Simulation summary

Task: estimate the LDA result for BaAl<sub>2</sub>GaSi (I4mm) (remark: doubtful: it includes the strain energy of another functional's geometry).
Answer: energy of mixing ΔE<sub>mix</sub> (reference states: BaGa<sub>3</sub>Si and BaAl<sub>3</sub>Si, both in space group I4mm) -21.80 meV atom⁻¹